DFT results

formula & space group & theory & result & expt. \\
\hline
MgZn2O3 (magnesium zinc oxide) & C2 & DFT-PBEsol & a-axis lattice constant 10.23 Å; b 4.560 Å; c-axis length 6.441 Å; ρ 4.744 g/cm^3; ⟨d_NN⟩ 1.970 Å; lattice angle β of the conventional cell 108.8 degrees & - \\
Ge3SiC2 & P3m1 & r2SCAN+rVV10 & a-axis lattice constant 3.045 Å; c-axis length 11.45 Å; ρ 4.876 g/cm^3; ⟨d_NN⟩ 1.976 Å & - \\
2H-indium arsenide & - & DFT-PBE & a-axis lattice constant 4.360 Å; c-axis length 7.163 Å; ρ 5.343 g/cm^3; ⟨d_NN⟩ 2.673 Å & a = 4.274 Å (wurtzite); InAs (zincblende, F-43m): density 5.67 g/cm³ (300 K) \\
A15 Nb3Si & - & DFT-r2SCAN & a-axis lattice constant 5.095 Å; ρ 7.703 g/cm^3; ⟨d_NN⟩ 2.623 Å; shortest Nb–neighbor distance in the first coordination shell 2.548 Å; distance from niobium to the furthest atom in its first coordination sphere 3.120 Å & a = 5.12 Å (A15, metastable, made by explosive compression); Nb3Si (Ti3P type, P42/n): density 7.52 g/cm³ (from lattice parameters) \\